Simulation summary

Sc7Rh2Se2 [Imm2, No. 44] was studied in r2SCAN meta-GGA, where its density of states within about 0.4 eV of the Fermi level equals 0.730 states/eV per atom.
Within HSEsol, the (001) surface of V2Se3 [P-1] (7.8 Å film) (remark: not the ground state) is found to have a calculated band gap of 0.8 eV.
UPtIn(10-10) [P-62m, No. 189] (18.9 Å slab) was studied in PET-OMat-S (machine-learned potential), where its surface energy equals 1.2 J/m².
InGaSSe [R3m, No. 160] was studied in PET-OMat-S+D3(BJ) (machine-learned potential), where its elastic constant C44 equals 10.86 GPa and its Poisson's ratio (Hill average) equals 0.250.
Li5Cu [Amm2, No. 38] was studied in r2SCAN+SOC, where its density of states within about 0.4 eV of the Fermi level equals 0.377 states/eV per atom.
Ta5W3 [R32, No. 155] was studied in EAM (force field), where its transverse speed of sound in a polycrystal equals 2.270 km/s and its elastic Debye temperature equals 291.9 K.
Ni5AsSe2 [Fmmm, No. 69] was studied in rev-vdW-DF2, where its density of states within about 0.4 eV of the Fermi level equals 0.789 states/eV per atom.
Within HSE06 hybrid DFT, a neutral Ir vacancy (4-fold site) in SrIr2GaSn [P4/nmm] (30-atom cell) is found to have a density of states within about 0.4 eV of the Fermi level of 0.399 states/eV per atom.
Within PET-MAD-S 1.6 (machine-learned potential), Pd2CuIn [P3m1, No. 156] is found to have a shear modulus (Hill average) of 35.65 GPa, a Young's modulus (Hill average) of 97.55 GPa, an elastic constant C11 of 144.6 GPa, an elastic constant C12 of 99.33 GPa, an elastic constant C13 of 106.3 GPa and an elastic constant C33 of 224.7 GPa.
Ba4SbBr5(110) [C2/m, No. 12] (9.5 Å slab) was studied in DFT-LDA, where its electron affinity equals 2.9 eV.
Within HSE06 hybrid DFT, a lead-on-gallium substitution (PbGa) (next to 8 Ga and 4 Nb) in TiNbGa6 [P4/mmm, No. 123] (substituted fraction x = 1/24) is found to have a density of states within about 0.4 eV of the Fermi level of 0.202 states/eV per atom.
Within SOGGA, Cd substituting for Ga in Ga2Ti2O7 [P21/c] (1 in 8) is found to have a net spin moment of the cell of 0.999 μB and a largest spin moment on one atom of 0.532 μB.
A neutral gallium antisite on the arsenic site (GaAs) (site 2 of 2) in ordered GaAs0.375Sb0.625 [Amm2, No. 38] (32-atom supercell, referenced to the pure elements) was studied in SG4 (remark: doubtful: it includes the strain energy of another functional's geometry), where its defect formation energy equals 1.4 eV.
HgGa4Sb4Te [R3m, No. 160] was studied in DFT (PBEsol), where its volume equals 30 Å³ per atom.
H substituting for O in LiNbO3-type MgTiO3 [R3c] (1 in 24) was studied in vdW-DF-C09 (remark: doubtful: it includes the strain energy of another functional's geometry), where its substitution energy equals 5.5 eV.
Within DFT (PBEsol), CsPbInBrCl5 [P1, No. 1] is found to have a density of 3.598 g/cm³, a mean distance to the nearest neighbour of 2.680 Å, a lattice constant a of 7.048 Å, a lattice constant b of 7.182 Å, a lattice constant c of 7.414 Å and a mean distance from Cl to its nearest neighbour of 2.530 Å.